DFT results

compound	symmetry	method	d_avg (Ge site to first-shell neighbours) [Å]
Ge2OF5	C2/m	GGA-PBEsol	2.004